[GGA-PBEsol] Hf-Cu-Ga compound HfCuGa2 (P4/mmm) (remark: without LO-TO splitting): highest optical phonon frequency at Γ = 222 cm-1
[GGA-PBEsol] Mg2Ge2PSb3 (C2): aggregate shear-wave velocity VS = 2.130 km/s, elastic Debye temperature θD = 232.6 K